{"formula": "monoclinic Sn5Si3Ge2", "sg": "Cm", "xc": "r2SCAN meta-GGA", "density of states N(E) averaged over approximately EF ± 0.4 eV [states/eV per atom]": 0.064, "E_mix (ref. SnGe and SnSi, both Cm) [meV/atom]": 7.691}
{"formula": "rhombohedral MgFeCo3O8", "sg": "R-3m", "case": "neutral missing O atom (3-fold site), 26 atoms/cell", "xc": "DFT (PBEsol)", "density of states N(E) averaged over approximately EF ± 0.4 eV [states/eV per atom]": 0.717, "spin polarization near the Fermi level [%]": -40.27, "net spin magnetic moment per cell [μB]": 4.219, "largest local spin magnetic moment μ_spin [μB]": 1.507}
{"formula": "damiaoite (PtIn2)", "case": "In-site Sc, sublattice concentration 1/16", "xc": "DFT-LDA", "density of states N(E) averaged over approximately EF ± 0.4 eV [states/eV per atom]": 0.441}
{"formula": "YZnIn2", "sg": "P4/mmm", "case": "neutral Zn-on-In antisite, 32-atom cell", "xc": "DFT (PBEsol)", "density of states N(E) averaged over approximately EF ± 0.4 eV [states/eV per atom]": 0.397}
{"formula": "orthorhombic CaYRhGa", "sg": "Amm2", "case": "Ga-site Pb, Pb doping level: 14.3%", "xc": "DFT (PBEsol)", "density of states N(E) averaged over approximately EF ± 0.4 eV [states/eV per atom]": 0.681}
{"formula": "cubic Cu3AsS4", "sg": "P-43m", "case": "As-site Ru, sublattice concentration 1/4", "xc": "HSE06 hybrid DFT", "density of states N(E) averaged over approximately EF ± 0.4 eV [states/eV per atom]": 0.229}
{"formula": "rhombohedral BaAg3Te3", "sg": "R-3", "case": "neutral missing Ba atom, 28 atoms/cell", "xc": "r2SCAN meta-GGA", "density of states N(E) averaged over approximately EF ± 0.4 eV [states/eV per atom]": 0.741}
{"formula": "A15 V3Au", "sg": "Pm-3n", "case": "Au-site Pd, sublattice concentration 1/8", "xc": "MS-PBEl", "density of states N(E) averaged over approximately EF ± 0.4 eV [states/eV per atom]": 1.131, "spin polarization near the Fermi level [%]": 19.15, "net spin magnetic moment per cell [μB]": 14.25, "largest local spin magnetic moment μ_spin [μB]": 0.572}
{"formula": "monoclinic Hf2Ta3Nb3C8", "sg": "C2/m", "case": "Hf-site Zr, sublattice concentration 1/4", "xc": "r2SCAN meta-GGA", "density of states N(E) averaged over approximately EF ± 0.4 eV [states/eV per atom]": 0.302}
{"formula": "tetragonal Hf2TiCrN4", "sg": "I-4m2", "xc": "HSE06 hybrid DFT", "density of states N(E) averaged over approximately EF ± 0.4 eV [states/eV per atom]": 0.266, "spin polarization near the Fermi level [%]": 16.84, "largest local spin magnetic moment μ_spin [μB]": 2.991}
{"formula": "cubic RuPdGa2", "sg": "Fm-3m", "case": "neutral Ga on the Pd site, 32 atoms/cell", "xc": "vdW-DF", "density of states N(E) averaged over approximately EF ± 0.4 eV [states/eV per atom]": 0.507}
{"formula": "Mo3ReS7Te", "sg": "Pm", "case": "neutral S vacancy (site 2 of 7), 24-atom cell", "xc": "r2SCAN meta-GGA", "density of states N(E) averaged over approximately EF ± 0.4 eV [states/eV per atom]": 0.344, "spin polarization near the Fermi level [%]": 8.76, "net spin magnetic moment per cell [μB]": 0.864, "largest local spin magnetic moment μ_spin [μB]": 0.286}